Calculated properties

According to PBEsol, orthorhombic BeCd2HgSe4 (space group Pmm2) (remark: without LO-TO splitting) has a top zone-centre optical mode of 471 1/cm. According to r²SCAN, Be3CdSe2Te2 (space group R3m) has a harmonic average of the effective mass of holes over crystal directions of 0.372 m_e. At the PET-OMAD-S+D3(BJ) (machine-learned potential) level, rhombohedral RbYSSe (space group R3m) shows a C44 of 33.35 GPa, a Poisson's ratio (Voigt–Reuss–Hill average) of 0.245, a longitudinal wave speed cL in a polycrystal of 4.373 km/s, a vt (polycrystal) of 2.541 km/s and a Debye temperature (elastic) of 280.7 K. According to r²SCAN, NbMn4Cd (space group F-43m) (remark: without LO-TO splitting) has a top zone-centre optical mode of 399 1/cm. According to vdW-DF-cx, 2H-tungsten ditelluride (-1.6% uniaxial strain along [0001]) has an elastic strain energy of 1.120 meV atom⁻¹ and a stress along the uniaxial loading direction (positive for tension) of -1.094 GPa. According to TASK, trigonal MgBeSbH (space group P3m1) has a density of electronic states g(E) within roughly 0.2 eV on either side of the Fermi level of 0.055 states/eV per atom. According to PBEsol, hexagonal lithium peroxide (space group P-6m2) (at 4 GPa) has a min. optical phonon freq. at Γ (imag. as negative) of 237.5 1/cm and a lattice contribution to the thermal conductivity normal to the c axis at 300 K of 7.331 W m-1 K-1. According to r²SCAN, trigonal LaMnBiO6 (space group P312) (remark: not the ground state) has an average volume per atom of 13.9 Å3/atom. At the r²SCAN level, tetragonal Rb3TlCl4 (space group I4/mmm) shows a lattice parameter a of 6.563 Å, a c-axis length of 13.12 Å, a D_calc of 3.540 g/cm^3, a mean nearest-neighbor separation of 3.264 Å, a minimum first-shell distance around Tl of 3.234 Å and a distance from Tl to its farthest first-shell neighbor of 3.281 Å. According to PBEsol, monoclinic La2Ag3Zn (space group Cm) has an electrical resistivity at 300 K of 49.8 μΩ-cm. According to PBEsol, monoclinic GaAl2N3 (space group Cc) (remark: without LO-TO splitting) has a top zone-centre optical mode of 714 1/cm. At the LDA level, cubic NaCaBi (space group F-43m) shows a calculated smallest valence-to-conduction band gap at the same k-point of 1.256 eV.